Simulation summary

## (100) orthorhombic ordered Cd0.8Zn0.2Te surface (No. 44), 9.2 Å thick film
DFT (PBE) results
surface energy σ: 0.20 J/m2

## (010) monoclinic Ge2 Ni1 Pt1 surface (No. 11), 3.6 Å thick film
DFT (PBE) results
remark: doubtful: it includes the strain energy of another functional's geometry
surface energy σ: 0.84 J/m2

## Ni (Fm-3m), (111) surface, 6.1 Å film
EAM (force field) results
surface energy σ: 1.44 J/m2
expt.: Ni (Fm-3m): mean surface energy 2.28 J/m² (crystal-vapor)

## BaCu2As2 (I4/mmm), (100) surface, 10.5 Å film
DFT (PBEsol) results
surface energy σ: 0.88 J/m2

## (010) monoclinic Ge1 Ni1 Pt1 Si1 surface (No. 11), 5.3 Å thick film
DFT (PBEsol) results
surface energy σ: 1.67 J/m2

## (11-20) hexagonal close-packed Pt surface, 6.9 Å thick film
DFT (PBE) results
surface energy σ: 1.69 J/m2
expt.: Pt (phase not stated): mean surface energy 2.28 J/m² (at melting point)

## (101) tetragonal Sb2 Ti1 surface (No. 140), 8.7 Å thick film
r2SCAN+SOC results
remark: doubtful: it includes the strain energy of another functional's geometry
surface energy σ: 0.91 J/m2

## (11-20) rhombohedral As1 K4 P1 Zn1 surface (No. 160), 11.3 Å thick film
DFT (PBEsol) results
surface energy σ: 0.31 J/m2